Calculated properties

Q: What does r2SCAN give for an O atom (bonded to 1 In, 2 Ga and 1 Zn; 2.61 Å from the defect) at interstitial H (charge -1; as H on metal; nearest metals Zn at 1.7 Å, In at 1.9 Å, Zn at 2.4 Å, In at 3.1 Å and Ga at 3.5 Å) in amorphous InGaZnO4 (remark: such values missed their lab check; a learned potential made the glass; usually not the lowest form at this charge; the sign means little, as η is near 1)?
A: The quadrupole coupling C_Q of ¹⁷O is -2.44 MHz and the field-gradient asymmetry η is 0.99.